First-principles data

At the r2SCAN level, cubic Sr$_{5}$Nb$_{8}$O$_{24}$ (Pm$\bar{3}$m, No. 221) shows a theoretical density of 5.17 g/cc, an E$_{hull}$ (compound itself excluded from the hull) of 26 meV/atom, a cohesive energy per atom of 6.58 eV atom⁻¹ and a DOS at the Fermi level of 0.17 per eV per atom. According to r2SCAN+rVV10, HgIn4P4S (R3m) has a heat of formation of -0.3 eV atom⁻¹. According to r2SCAN, hexagonal Sc$_{2}$Al (P6$_{3}$/mmc, No. 194) has a rigidity modulus of 51 GPa and a tensile modulus of 125 GPa. At the the study of a molecule's splitting in DFT (r2SCAN, on a path from the gas that only a learned potential relaxed) level, a (010)-oriented orthorhombic Sc$_{2}$Co$_{5}$B$_{4}$ surface (Fmmm, No. 69) (remark: on (010)) shows a r2SCAN E$_{act}$ for surface dissociation of H$_{2}$ (gas-phase initial state) of 0 eV. According to r2SCAN+U, triclinic GeV$_{3}$O$_{9}$ (P$\bar{1}$, No. 2) has a heat of formation of -2.2 eV atom⁻¹. According to r2SCAN+rVV10, orthorhombic Y$_{5}$Fe$_{2}$Te$_{2}$ (Cmcm, No. 63) has a maximum atomic magnetic moment μ$_{max}$ of 2.35 Bohr magnetons, a net magnetization of 0.00 T, a magnitude of the spin polarisation P at the Fermi energy of 0.00 % and an energy advantage of parallel spin alignment over the best alternative arrangement of -12 meV per magnetic atom. At the RPBE level, a (10$\bar{1}$1)-oriented rhombohedral Ti$_{13}$Co$_{8}$Al$_{9}$ surface (R3m, No. 160) shows a RPBE adsorption energy of N of -2.48 eV. At the r2SCAN level, orthorhombic SrV$_{2}$O$_{6}$ (Pnma, No. 62) shows a separation between the self-trapped electron level and the bottom of the conduction band of 1.32 eV, an energy gain on self-trapping of an excess electron of 0.57 eV and an electron self-trapping energy at a metal or metalloid site of 0.57 eV. At the HSE06 level, SmVO4 (I41/amd) shows a theoretical density of 5.25 g/cc and an E$_{hull}$ (compound itself excluded from the hull) of -239 meV/atom. At the r2SCAN level, a (20$\bar{2}$3)-oriented hexagonal PtAs surface (P6$_{3}$/mmc, No. 194) shows a γ$_{surf}$ of 0.6 J/m². According to r2SCAN, the (01-12) surface of MnCoGa (P-3m1) has a γ$_{surf}$ of 1.6 J/m². According to r2SCAN, dilute-limit Hf incorporation in hexagonal close-packed Ti has a ΔH$_{sol}$(Hf on Ti site) of 0.16 eV, an enthalpy of solution of Hf substituting for Ti at the solubility limit of 0.21 eV and a volume change per Hf atom substituting for Ti of 5.2 Å^3. According to r2SCAN+rVV10, a neutral Fe vacancy defect in orthorhombic ErFeRu (Imma, No. 74) (in the iron-rich limit) has a formation enthalpy of 2.1 eV. According to HSE06, tetragonal BaCu$_{2}$ZnSe$_{3}$ (P4$_{2}$/mmc, No. 131) has a calculated minimum direct band gap of 0.42 eV. At the DD-RSH-CAM with spin-orbit coupling level, monoclinic Cd$_{3}$Te$_{2}$Se (Cc, No. 9) shows a calculated energy band gap of 1.6 eV. At the r2SCAN+U level, tetragonal Mg$_{4}$VO$_{5}$ (I4/m, No. 87) shows a ΔG(*OH) of -0.84 eV, an oxygen evolution overpotential η of 1.97 V and a free energy change from *OH to *O of -0.03 eV. According to r2SCAN, a (201)-oriented alpha-Fe$_{6}$Ga$_{5}$ surface has a γ$_{surf}$ of 1.7 J/m². According to RPBE, a (110)-oriented monoclinic Cu$_{3}$O$_{2}$F$_{2}$ surface (P2$_{1}$/c, No. 14) (remark: relaxed again to a volume 11% larger than its try's) has a DFT-RPBE OOH adsorption energy of 3.80 eV. According to r2SCAN, triclinic Li$_{6}$Zn$_{3}$(BO$_{3}$)$_{4}$ (P$\bar{1}$, No. 2) has a bulk modulus of 84 GPa. According to r2SCAN, rhombohedral Fe$_{3}$In$_{2}$ (R$\bar{3}$m, No. 166) has a heat of formation of 0.1 eV atom⁻¹. According to r2SCAN+rVV10, tetragonal CuGa$_{3}$As$_{2}$Te$_{2}$ (P$\bar{4}$m2, No. 115) has a rigidity modulus of 36 GPa and a tensile modulus of 91 GPa. According to HSE06, BaNb2O6 (Pbam) has a heat of formation of -3.0 eV atom⁻¹. At the r2SCAN level, hexagonal Ta$_{16}$GeC$_{8}$As$_{7}$ (P$\bar{6}$m2, No. 187) shows a bulk modulus of 233 GPa. According to RPBE, monoclinic Ca$_{2}$MgCu$_{2}$ (C2/c, No. 15) (remark: −2.53 eV on another face) has a RPBE adsorption energy of S of -2.26 eV.